Calculated properties

| Compound | System | Method | r(V-N), bond formed, in the product geometry [Å] |
|---|---|---|---|
| β-Si3N4(0001) with 6.0 NH2 and 6.0 NH per nm² | reaction N-H* + V(NMe2)4 → N-V(NMe2)3* + HNMe2 (first ligand exchange), 1.50 nm² cell | r²SCAN+rVV10 | 1.91 |